r2SCAN molecular dynamics gives the recoil ejection of H2O from the surface of initially bare amorphous InGaZnO4, then modified (added HF: 7.7 per nm²) (kick along the outward normal to the group H2O as a whole, which has 1 O-Zn bond to the surface and whose O lies 0.65 Å below the highest atom, 1.16 nm² cell at 0 K, one trajectory after a recoil of 1.765 eV) (remark: may be off, as the trajectory didn't conserve energy well; a learned potential made the glass) a normal kinetic energy of H2O at 13.3 fs of 1.33 eV, a normal kinetic energy of H2O at 26.8 fs of 0.93 eV, a normal kinetic energy of H2O at 44.8 fs of 0.68 eV, a normal kinetic energy of H2O at 64.3 fs of 0.54 eV, a normal kinetic energy of H2O at 85.3 fs of 0.46 eV and a normal kinetic energy of H2O at 109.3 fs of 0.40 eV.